DFT results

Formula; Case; Theory; Remark; log10(equilibrium coverage) of the molecularly adsorbed species at 250 °C, as a fraction of sites and with reactions neglected
clean W(110) surface; "tetrakis(dimethylamido)hafnium adsorbed on a full inhibitor layer of methanethiol (bound by MeSH → CH3S* + ½ H2; 8.1 per nm²), less one molecule per cell,, 1.48 nm² cell, gas at 10 Pa"; transition-state theory on r2SCAN+rVV10; "not checked against measurements; the reference layer relaxed to a lower form; with estimated vibrations"; -8.2
OH-terminated amorphous SiO2 (4.1 OH nm⁻²); "Mo(CO)6 adsorbed on a full inhibitor layer of butylphosphonic acid (bound by BuPO3H2 + OH* → PC4H10O3* + H2O; 3.4 per nm²), 1.45 nm² cell, gas at 10 Pa"; transition-state theory on ωB97M-V//r2SCAN+rVV10; "not checked against measurements; one patch of a glass that a learned potential made; the slab has a lower form; with estimated vibrations"; -5.8
OH-terminated amorphous Al2O3 (7.2 OH nm⁻²); 1-octanethiol adsorbed, 2.22 nm² cell, gas at 10 Pa; transition-state theory on optB88-vdW//r2SCAN+rVV10; "not checked against measurements; one patch of a glass that a learned potential made; the slab has a lower form"; -1.9
clean Cu(111) surface; "tetrakis(tert-butoxo)hafnium adsorbed on a full inhibitor layer of aniline (bound by aniline → C6H6N* + ½ H2; 5.4 per nm²), less one molecule per cell,, 1.48 nm² cell, gas at 10 Pa"; transition-state theory on r2SCAN+rVV10; "not checked against measurements; with estimated vibrations"; -9.8